{"formula": "ScBiFe2O6", "sg": "R3, no. 146", "case": "ferromagnetic (0001) sheets with alternating magnetization", "xc": "vdW-DF-cx", "max. atomic spin moment ms [Bohr magnetons]": 3.700, "relative energy vs. the run started from ferromagnetic order [meV per Fe atom]": -204.0}
{"formula": "Sn2S3Se", "sg": "P3m1", "xc": "HSE06@PBE", "calculated energy gap [eV]": 1.19}
{"formula": "zinc-blende AlP", "sg": "F-43m, no. 216", "case": "(001) biaxial strain, ε = +1.6%", "xc": "PET-OMat-S (machine-learned potential)", "strain energy per atom [meV per atom]": 4.064, "average of the two in-plane principal stresses (tension taken as positive) [GPa]": 1.934}
{"formula": "Zn4SnSiO8", "sg": "I-4", "case": "-1.5% biaxial strain in the (110) plane", "xc": "PET-OMat-S (machine-learned potential)", "atomic volume [Å³/atom]": 12.7}